Crystal  Space group  Case  Method  Remark  Result
surface-fluorinated bixbyite In2O3(111) (3.4 F_br/nm²)  -  Si atom (in C3H9Si; bonded to 3 C, and to F of the surface) of reacted SiMe3Cl (split into C3H9FSi (with F from the slab, with no bond to the surface) and Cl (on In)), coverage 0.56 per nm²  r²SCAN on r²SCAN+rVV10 geometries  other products may be lower  ground-state QTAIM charge of Si 2.89 e; net Bader charge of the core-ionized silicon atom, core-hole charge included 2.10 e; adsorbate's uptake of Bader electrons in response to core ionisation (overstates the charge transfer) 0.20
HN(CH3)2 adsorbed on Al-terminated D023-ZrAl3(110)  -  -  rev-vdW-DF2  -  change in zero-point energy upon adsorption 0.07 eV; q_ads (Bader) -0.10 e; adsorbate-induced work function change, one adsorbate per 1.47 nm² -0.75 eV; upper end of the adsorbate's harmonic vibrational spectrum 3288 cm-1
one argon atom introduced into the amorphous Ru50Ta50 structure  -  in one cell, at the most stable site, with nearby atoms Ta 2.47, Ta 2.49, Ru 2.60, Ta 2.70, Ta 3.08 Å away, without zero-point energy  PBEsol on rescaled r²SCAN geometries  not checked against measurements; a learned potential made the glass  E_sol at the most favorable site per atom, from gaseous Ar 6.03 eV
OH⁻-mediated Si–Si scission of SiH3-SiH3 (a cluster representing silicon) in aqueous medium  -  no further explicit waters, etchant at 1 mol/L, associative path  PBE0-D3(BJ)/SMD//B3LYP-D4  this method missed its lab check; with so few waters the separated reactants lie too high, so the etchant seems too reactive  G_rel of the reactant complex (RC) at 25 °C, with the infinitely separated reactants set to zero 14.9 kJ mol⁻¹; free energy of intermediate 1 (adduct) at 25 °C with respect to the separated reactants -19.4 kJ mol⁻¹; ΔG of the second intermediate vs. separated reactants (bond broken, new group bound to the center, 25 °C) -30.6 kJ mol⁻¹; ΔG(separated reactants → H-transfer TS3) at 25 °C -25.3 kJ mol⁻¹; relative Gibbs energy of the post-reaction complex (25 °C, separated reactants as zero) -82.9 kJ mol⁻¹
adsorbate-free Al(111)  -  Cl atom (in Cl4W; bonded to W; one of 2 alike) of the adsorbed product of the step WCl5 → WCl4* + Cl*, coverage 0.91 per nm²  r²SCAN+rVV10  the product may have lower forms  r(Cl-W) 2.37 Å; z coordinate relative to the highest non-hydrogen atom of the slab without adsorbate 2.8 Å
alpha-bismuth selenide  -  point defect Pb_Bi  DD-RSH-CAM  this method missed its lab check  most positive stable charge 0.00 e; lowest thermodynamically stable charge state -1 e
F in-diffusion at Si-terminated NiSi2(111)  -  the most weakly bound atom of an adsorbed layer of 9.8 F atoms/nm² (5 per cell), with the others left on the surface, from its most stable site up to 2.58 Å deep to that 2.58 to 5.16 Å deep  rev-vdW-DF2  not checked against measurements; a whole plane shifted sideways, so it may depend on the slab's size; not the effective barrier, as the route passes a lower minimum that would trap the atom  energy of the saddle point relative to the starting site, without zero-point energy 1.68 eV
RhSi (rhodium silicide)  Pnma  Au diffusing by the vacancy mechanism, on Si's site, paired with a vacancy of Si, axes b < a < c  PBEsol on r²SCAN geometries  not checked against measurements; activation energies built on it missed their lab check  migration energy along [010] 0.82 eV; upper bound on the migration barrier for three-dimensional diffusion 2.19 eV; maximum saddle-point energy of the dopant-moving jumps, with the lowest dopant–vacancy pair as zero 0.23 eV